Computed values

At the r2SCAN meta-GGA level, Ni5Al3 (#65) (r2SCAN-optimized geometry with lattice parameters c < a < b) shows a product of bulk resistivity and electron mean free path for current along a, with constant mean free path of 10.7 ×10⁻¹⁶ Ω m², a resistivity–mean free path product for transport along b, constant-λ approximation of 18.4 ×10⁻¹⁶ Ω m², a ρλ along the c axis at constant λ of 11.0 ×10⁻¹⁶ Ω m² and a resistivity times electron mean free path (same λ for all states, from the directional mean of the conductivity) of 12.6 ×10⁻¹⁶ Ω m². At the HSE06 hybrid DFT level, klockmannite CuSe (geometry optimized at the r²SCAN level) shows a product of bulk resistivity and electron mean free path for current along a, with constant mean free path of 17.7 ×10⁻¹⁶ Ω m², a ρλ along the c axis at constant λ of 110 ×10⁻¹⁶ Ω m² and a resistivity times electron mean free path (same λ for all states, from the directional mean of the conductivity) of 24.6 ×10⁻¹⁶ Ω m². According to r2SCAN with spin–orbit coupling, D022 Al3Nb (#139) (tetragonal D0_22-ordered, space group I4/mmm (No. 139)) (remark: not checked against measurements) has a product of bulk resistivity and electron mean free path for current along a, with constant mean free path of 90.0 ×10⁻¹⁶ Ω m², a ρλ along the c axis at constant λ of 69.8 ×10⁻¹⁶ Ω m² and a ρλ averaged over directions at constant λ of 82.1 ×10⁻¹⁶ Ω m². According to HSE06 hybrid DFT, CaRhIn (#62) (r2SCAN-relaxed structure, b < a < c) has a product of bulk resistivity and electron mean free path for current along a, with constant mean free path of 16.6 ×10⁻¹⁶ Ω m², a resistivity–mean free path product for transport along b, constant-λ approximation of 12.5 ×10⁻¹⁶ Ω m², a ρλ along the c axis at constant λ of 16.1 ×10⁻¹⁶ Ω m² and a resistivity times electron mean free path (same λ for all states, from the directional mean of the conductivity) of 14.8 ×10⁻¹⁶ Ω m². At the HSE06 hybrid DFT level, ZrAl3-type Pd3In (geometry optimized at the r²SCAN level) shows a product of bulk resistivity and electron mean free path for current along a, with constant mean free path of 28.5 ×10⁻¹⁶ Ω m², a ρλ along the c axis at constant λ of 33.2 ×10⁻¹⁶ Ω m² and a resistivity times electron mean free path (same λ for all states, from the directional mean of the conductivity) of 29.9 ×10⁻¹⁶ Ω m². According to r2SCAN with spin–orbit coupling, LaRh3Si2 (Imma) (r2SCAN structure, axes c < a < b) has a product of bulk resistivity and electron mean free path for current along a, with constant mean free path of 27.3 ×10⁻¹⁶ Ω m², a resistivity–mean free path product for transport along b, constant-λ approximation of 44.9 ×10⁻¹⁶ Ω m², a ρλ along the c axis at constant λ of 59.6 ×10⁻¹⁶ Ω m² and a resistivity times electron mean free path (same λ for all states, from the directional mean of the conductivity) of 39.6 ×10⁻¹⁶ Ω m². According to LAK, KBi2 (Fd-3m) (r2SCAN structure) (remark: without dispersion, so weakly bound layers or chains may lie too far apart) has a product of bulk resistivity and electron mean free path, ρ₀λ, for constant mean free path of 14.2 ×10⁻¹⁶ Ω m². According to r2SCAN meta-GGA, YAuSi (#194) (geometry optimized at the r²SCAN level) has a product of bulk resistivity and electron mean free path for current along a, with constant mean free path of 21.7 ×10⁻¹⁶ Ω m², a ρλ along the c axis at constant λ of 18.4 ×10⁻¹⁶ Ω m² and a resistivity times electron mean free path (same λ for all states, from the directional mean of the conductivity) of 20.4 ×10⁻¹⁶ Ω m².